With PBEsol on HSE06 geometries, we obtain for Mn on Ga's site in zinc-blende GaAs (F-43m) (charge 0, spin 2, about C3v symmetry, nucleus: As with 3 Ga at 2.43 to 2.44 Å and 1 Mn at 2.52 Å, 2.52 Å from the atom with the most spin) a ⁷⁵As nuclear quadrupole coupling constant of -25.3 MHz and a net unpaired spin inside the atomic Voronoi polyhedron of -0.060 electrons.